NbVMo2 in Fm-3m, neutral Mo-on-Nb antisite, 32-atom cell, from the pure elements
functional: PBEsol
formation energy: -0.05 eV

Au2In3Sn in P-4m2, neutral In-on-Au antisite, 24-atom cell, from the pure elements
functional: SevenNet-0 (machine-learned potential)
formation energy: 0.88 eV

BaMnWO6 in P312, neutral He interstitial, 27-atom cell, from the pure elements
functional: PBEsol
formation energy: 0.40 eV

AgRh2Hf in P4/mmm, neutral point defect v_Ag, 32-atom simulation cell, with respect to the elemental phases
functional: r2SCAN+SOC
formation energy: 1.83 eV